SrPd$_{5}$ in P6/mmm, #191 by r²SCAN => bulk modulus 121 GPa
Tl$_{4}$Ni$_{7}$(PO$_{4}$)$_{6}$ in Cm, #8 by r2SCAN+U+rVV10 => bulk modulus 106 GPa
As$_{2}$TeSe$_{2}$ in P2$_{1}$/c, #14 by r2SCAN+rVV10 => bulk modulus 21 GPa
Mn(SeO3)2 in P21/c by r2SCAN+U => bulk modulus 41 GPa